## yttrium scandium silver germanide YScAg2Ge2 (space group P3m1, #156)
AM05 results
density of states within about 0.2 eV of the Fermi level: 0.190 states/eV per atom

## intermetallic La2CdCu (space group Pm, #6), keeping the La2AuCu lattice
LDA results
density of states within about 0.2 eV of the Fermi level: 1.012 states/eV per atom
mean Fermi velocity: 2.580 10⁵ m/s

## intermetallic Zr3FeZn2 (space group P4/mmm, #123)
HSE06 results
density of states within about 0.2 eV of the Fermi level: 0.474 states/eV per atom
spin polarisation near the Fermi level: 11.27 %
largest spin moment on one atom: 2.575 μB

## ordered Hf0.5Ti1.5CN (space group I4/mmm, #139)
rev-vdW-DF2 results
density of states within about 0.2 eV of the Fermi level: 0.328 states/eV per atom

## C2GePTa4 (space group P-6m2, #187)
HSE06 results
density of states within about 0.2 eV of the Fermi level: 0.190 states/eV per atom

## intermetallic ZrPd3Au2 (space group Cmmm, #65), -1% biaxial strain parallel to (001)
r²SCAN results
density of states within about 0.2 eV of the Fermi level: 0.339 states/eV per atom
energy relative to the unstrained cell: 2.147 meV/atom
mean in-plane stress, positive in tension: -2.086 GPa

## intermetallic HfNi6Al (space group P4/mmm, #123), keeping the HfNi6Sn lattice
HSE06 results
density of states within about 0.2 eV of the Fermi level: 0.562 states/eV per atom

## intermetallic In2GaBi3 (space group I-4m2, #119), keeping the In2GaSb3 lattice
PBEsol results
density of states within about 0.2 eV of the Fermi level: 0.089 states/eV per atom

## Heusler Co2GaTa
HSE06 results
density of states within about 0.2 eV of the Fermi level: 0.193 states/eV per atom
spin polarisation near the Fermi level: 29.64 %
largest spin moment on one atom: 1.353 μB

## Ge2PbSnTe6 (space group P312, #149), -1% biaxial strain parallel to (0001)
HSE06 results
density of states within about 0.2 eV of the Fermi level: 0.203 states/eV per atom

## zinc silicide Zn3Si (space group P63/mmc, #194)
r²SCAN+SOC results
density of states within about 0.2 eV of the Fermi level: 0.351 states/eV per atom

## intermetallic CaCuAl (space group P-62m, #189)
LDA results
density of states within about 0.2 eV of the Fermi level: 0.549 states/eV per atom